Computed values

calcium gold fluoride CaAuF4 (I4/mcm, no. 140), neutral Ca antisite on the Au site (Ca_Au), 24-atom supercell / DFT-PBEsol (remark: doubtful: the average over energy may be far from the value at the Fermi level itself, and can even change the other way) / density of states within about 0.4 eV of the Fermi energy: 0.329 states/eV per atom
NbMo3Se6Te2 (P3m1, no. 156) / r2SCAN+rVV10 / a-axis length: 3.403 angstrom / c-axis length: 26.57 angstrom
zirconium tantalum titanium oxide Zr2TaTiO8 (C222, no. 21) / DFT-PBEsol / magnetic moment per atom: 0.05 Bohr magnetons per atom
Ca3IrSn3 intermetallic (C2/m, no. 12), (110) surface plane, 8.4 Å slab / DFT-r2SCAN / mean NN distance: 2.832 angstrom / film thickness t from the outermost nuclear positions: 7.882 angstrom / minimum distance between any two atoms: 2.568 angstrom
CoPtNi2SiGe (Imm2) / PET-OMat-S (machine-learned potential) / polycrystalline transverse sound velocity: 2.287 km s⁻¹ / elastic-constant Debye temperature T_D: 329.2 K
Sc2BiTe (R-3m), neutral Te vacancy, 28-atom cell, from the pure elements / PET-OMAD-S (machine-learned potential) / ΔE_f: 3.91 eV
NbVRu2 intermetallic (P4/mmm, no. 123), (110) surface plane, 6.2 Å slab / PET-MAD-S 1.6 (machine-learned potential) / E_surf: 2.81 J m⁻²
CsK2AsO4 (I-42m) / DFT-PBEsol / electron band mass: 0.43 m₀
barium gold phosphide Ba2AuP (R3m, no. 160), (11-20) surface plane, 11.4 Å slab / HISS+SOC / electron affinity (EA): 2.00 eV
ordered WSe0.25S1.75 (Cm, no. 8) / OFR2 (remark: doubtful: it includes the strain energy of another functional's geometry) / ΔE_mix vs. P63/mmc WSe2 and P63/mmc WS2: 2.300 meV per atom
Ba4Ir2CuAu intermetallic (Pm, no. 6) / DFT (LDA) (remark: doubtful: it includes the strain energy of another functional's geometry) / ΔE_mix vs. R3m Ba2IrCu and R3m Ba2IrAu: -0.690 meV per atom
ordered InSe0.875S0.125 (R3m, no. 160) / MACE-MPA-0+D3(BJ) (machine-learned potential) / formation energy per atom: -0.52 eV atom⁻¹
magnesium cadmium mercury telluride MgCd3Hg3Te7 (Cm, no. 8), neutral missing Te atom (v_Te) (site 5 of 7), 42-atom supercell / DFT-PBEsol / average outward movement of the atoms coordinating the defect site: -0.272 angstrom / displacement d_max of the most displaced host atom: 1.429 angstrom
ordered Sn0.5Ge0.125Si0.375 (Amm2, no. 38), Al atom occupying a Ge lattice site (Al_Ge), 1 out of 4 / DFT-r2SCAN / substitution energy E_sub: 0.52 eV
Au2Al intermetallic (Fm-3m, no. 225), (110) surface plane, 8.5 Å slab / HSE03 (remark: doubtful) / work function Φ: 4.65 eV
YbPt2 (Fd-3m), Au substituting for Pt, 1 in 16 / r2SCAN+SOC (remark: doubtful) / density of states within about 0.4 eV of the Fermi energy: 3.573 states/eV per atom
UPS (P4/nmm, no. 129), neutral S antisite on the P site (S_P), 24-atom supercell / PBEsol+SOC (remark: doubtful) / density of states within about 0.4 eV of the Fermi energy: 1.424 states/eV per atom / total magnetic moment per cell: 10.45 Bohr magnetons / maximum site-projected spin moment: 1.288 Bohr magnetons / maximum absolute site-resolved orbital moment m_orb: 1.652 Bohr magnetons
A15 Mo3Al / DFT-r2SCAN / a-axis length: 4.946 angstrom; vs observed: a = 4.95 Å (A15)
wolframite-type FeMoO4 (P2/c), (001) surface, 4.9 Å film / DFT-HSE06 / electron affinity (EA): 4.14 eV
BiAs3Se6 (P2_1/m, no. 11), (010) surface plane, 5.7 Å slab / DFT-PBEsol / mean NN distance: 2.447 angstrom / film thickness t from the outermost nuclear positions: 4.521 angstrom / minimum distance between any two atoms: 2.268 angstrom
SrPt2Ge (P63/mmc) / r2SCAN+SOC / density of states within about 0.2 eV of the Fermi energy: 0.454 states/eV per atom
MgLa2P2, (100) film, about 12 Å thick (on the ordered crystal's own axes) / HSE12s / work function Φ: 2.88 eV
ordered AgCl0.5I0.5 (I-42d, no. 122) / DFT-r2SCAN / C33: 38.29 GPa / C44: 5.93 GPa / maximum zone-centre phonon frequency ω_max of the modelled cell: 184.9 cm^-1 / Poisson's ratio (Voigt–Reuss–Hill average): 0.452 / isotropic aggregate V_P: 2.643 km s⁻¹ / polycrystalline transverse sound velocity: 0.781 km s⁻¹
Cu3SbSe4 (I-42m), Ti substituting for Sb, 1 in 4 / r2SCAN+SOC (remark: doubtful: it includes the strain energy of another functional's geometry) / substitution energy E_sub: -2.74 eV